Calculated properties

1. InGa3Te3S (P3m1), at 1.5 GPa: r²SCAN+D3(BJ) relative change in volume ΔV/V0 -4.839 %
2. Ba3PdAs4 (Immm): PET-OMAD-S (machine-learned potential) shear modulus (VRH average) 21.54 GPa, VRH Young's modulus 56.22 GPa, Poisson's ratio (Voigt–Reuss–Hill average) 0.305, isotropic aggregate VP 3.647 km s⁻¹, speed of sound (shear waves, polycrystal) 1.931 km s⁻¹, elastic-constant Debye temperature TD 208.2 K
3. TiSnPtS6 (P3m1), +5.4% shear strain between [1-100] and [11-20]: PET-MAD-S 1.6+D3(BJ) (machine-learned potential) frequency of the lowest Γ-point optical mode (negative values denote imaginary frequencies) 27.43 cm⁻¹
4. Sr2NbO4 (I4/mmm), +2% uniaxial strain along [110]: DFT-r2SCAN V/N 15 Å³ per atom
5. Sc5Co4Ni (P4/mmm): DFT-HSE06 V/N 16 Å³ per atom
6. Ba6PtAg (Amm2), on the lattice of Ca6PtAg: r²SCAN+D3(BJ) density of states within about 0.2 eV of the Fermi energy 0.935 states/eV per atom
7. Pt4Pd3In (I4/mmm): DFT-r2SCAN formation energy -0.3 eV atom⁻¹
8. Hf2WAl3 (R-3m), +3% uniaxial strain along [0001]: DFT-HSE06 density of states within about 0.2 eV of the Fermi energy 0.466 states/eV per atom, E_strained − E_unstrained 11.86 meV/atom, applied uniaxial stress (σ > 0 for tension) 7.041 GPa
9. ZrMoSe2Te2 (P-6m2): r²SCAN+rVV10 (remark: without LO-TO splitting) highest phonon wavenumber at q = 0 (without LO–TO splitting) 319 cm⁻¹
10. CdGa3 (P4/mmm): DFT-HSE06 density of states within about 0.2 eV of the Fermi energy 0.313 states/eV per atom, mean Fermi velocity ⟨vF⟩ 15.68 10⁵ m/s
11. ditantalum nitride (P-31m): DFT-PBEsol frequency of the lowest Γ-point optical mode (negative values denote imaginary frequencies) 112.5 cm⁻¹
12. BaHfV2O8 (P-3m1): DFT-PBEsol V/N 16 Å³ per atom
13. K2ZnTe2 (Ibam): DFT-r2SCAN V/N 36 Å³ per atom
14. Cu3In2ScO6 (C2/m): DFT-HSE06 calculated minimum direct band gap 2.417 eV
15. lithium potassium sulfate (F-43m): rMGGAC (remark: doubtful) directional harmonic mean hole mass ⟨1/mh*⟩⁻¹ 2.705 mₑ
16. Rb2PtF4Cl2 (I4/mmm), on the lattice of Cs2PtF4Cl2: DFT-r2SCAN mean nearest-neighbour distance 2.334 Å, mean distance between the rubidium site and the 12 closest atoms 3.372 Å
17. seleninyl fluoride (P21/m): sX-LDA calculated minimum direct band gap 5.471 eV
18. GeNb3C3Sn (Amm2): DFT-PBEsol incompressibility 132 GPa
19. MnNi7 (Fm-3m), -0.75% biaxial strain in the (001) plane: PBEsol+DMFT largest paramagnetic-state d-shell local moment at long times 3.558 μ_B, maximum equal-time d-shell moment 3.712 μ_B
20. normal spinel magnesium aluminate: DFT-r2SCAN calculated energy gap 6.2 eV
21. CsRbHCl (R3m): WC frequency of the lowest Γ-point optical mode (negative values denote imaginary frequencies) 50.10 cm⁻¹
22. Ag2TaAsO6 (P-1): DFT-PBEsol low-frequency dielectric constant 14
23. BaSr2Mg6N6 (P-31m): DFT-PBEsol isotropic aggregate VP 6.812 km s⁻¹, speed of sound (shear waves, polycrystal) 4.122 km s⁻¹, elastic-constant Debye temperature TD 553.5 K
24. Li5VO5 (C2/m), on the lattice of Li5NbO5: DFT-PBEsol calculated energy gap 1.4 eV